Computed values

When Zr3Nb3Ir2 (space group Pmm2) (+3.38% shear, axes [100] and [001]) is calculated with HSE06, the electronic density of states near the Fermi level (within about 0.2 eV) is 0.608 states/eV per atom, the strain energy per atom is 2.317 meV per atom and the shear stress τ is 1.284 GPa.

When ScTiPd (space group P-62m) is calculated with HSE06, the electronic density of states near the Fermi level (within about 0.2 eV) is 0.531 states/eV per atom.

When WSi (space group P2_13) (uniaxial strain ε = +1.5% along [111]) is calculated with HSE06, the electronic density of states near the Fermi level (within about 0.2 eV) is 0.395 states/eV per atom.

We ran rMS-RPBEl on V2Ni (space group I4/mmm) and found that its electronic density of states near the Fermi level (within about 0.2 eV) is 1.730 states/eV per atom and its average vF is 2.063 10⁵ m/s.

When BaRu2SiP (space group I4mm) is calculated with PBEsol, the electronic density of states near the Fermi level (within about 0.2 eV) is 0.401 states/eV per atom, the G_VRH is 58.45 GPa, the Young's modulus (Voigt–Reuss–Hill average) is 141.7 GPa, the elastic stiffness constant C11 is 204.5 GPa, the elastic stiffness constant C12 is 89.17 GPa and the elastic stiffness constant C13 is 47.27 GPa.

We ran PBEsol on FeCo3Pt (space group P2_1/m) (-0.75% isotropic strain within the (001) plane) and found that its electronic density of states near the Fermi level (within about 0.2 eV) is 0.959 states/eV per atom, its spin polarisation in the vicinity of the Fermi level is -55.77 %, its max. atomic spin moment ms is 2.659 μ_B, its strain energy per atom is 1.401 meV per atom and its mean in-plane normal stress in the tension-positive convention is -2.513 GPa.

When KReF6 (space group Fm-3m) is calculated with HLE17 (remark: doubtful: the average over energy may be far from the value at the Fermi level itself, and can even change the other way), the electronic density of states near the Fermi level (within about 0.2 eV) is 1.039 states/eV per atom.

When NiAu2InBi (space group P3m1) (same cell size and shape as PdAu2InBi) is calculated with HISS, the electronic density of states near the Fermi level (within about 0.2 eV) is 0.396 states/eV per atom.

When La4Ru4AlGa (space group C2) (+2.4% biaxial strain in the (100) plane) is calculated with HSE06, the electronic density of states near the Fermi level (within about 0.2 eV) is 0.280 states/eV per atom, the strain energy per atom is 7.926 meV per atom and the mean in-plane normal stress in the tension-positive convention is 2.457 GPa.

We ran LDA on TiNi6Ga (space group P4/mmm) (same cell size and shape as CoNi6Ga) and found that its electronic density of states near the Fermi level (within about 0.2 eV) is 0.758 states/eV per atom.

When MnFe5Ga4 (space group P4/mmm) (+3.38% shear strain between [100] and [001]) is calculated with PBEsol+SOC, the electronic density of states near the Fermi level (within about 0.2 eV) is 1.170 states/eV per atom, the max. atomic spin moment ms is 2.101 μ_B and the largest magnitude of the atomic orbital moment μL is 0.044 μ_B.

We ran r2SCAN on Mn5In (space group Cmmm) (+2% uniaxial strain along [010], other dimensions held) (remark: doubtful: it relaxed to a cell whose proportions differ from the given one's by over 8%) and found that its electronic density of states near the Fermi level (within about 0.2 eV) is 0.550 states/eV per atom, its spin polarisation in the vicinity of the Fermi level is -29.33 %, its max. atomic spin moment ms is 4.108 μ_B, its strain energy per atom is 2.281 meV per atom and its axial stress under uniaxial loading (tensile positive) is 1.993 GPa.

When ZrVCu2Ga4 (space group P4mm) (+3% uniaxial strain along [100]) is calculated with r2SCAN, the electronic density of states near the Fermi level (within about 0.2 eV) is 0.505 states/eV per atom, the strain energy per atom is 6.353 meV per atom and the axial stress under uniaxial loading (tensile positive) is 4.515 GPa.

When HfV3Al2C2 (space group P3m1) (same cell size and shape as HfV3In2C2) is calculated with PBEsol, the electronic density of states near the Fermi level (within about 0.2 eV) is 0.606 states/eV per atom.

When YLuPt2In4 (space group Amm2) is calculated with PBEsol, the electronic density of states near the Fermi level (within about 0.2 eV) is 0.384 states/eV per atom.

We ran r2SCAN on SnMoSSe3 (space group Pm) and found that its electronic density of states near the Fermi level (within about 0.2 eV) is 0.324 states/eV per atom.